Calculated properties

DFT-PBE gives Nb₄TaC₅ (space group Amm2) a formation energy per atom of -0.22 eV/atom.

DFT (LDA) gives ZnHg₂S₂Se (space group P3m1) a theoretical VBM–CBM gap of 0.00 eV.

MS2 gives the (100) surface of Sc2O3 (space group C2/m) (11.3 Å film) a valence band maximum below the vacuum level of 6.61 eV.

rev-vdW-DF2 predicts that a nanosheet of chromium sulfide bromide (space group Pmmn) (2 layers) has a CBM depth below vacuum of 5.54 eV.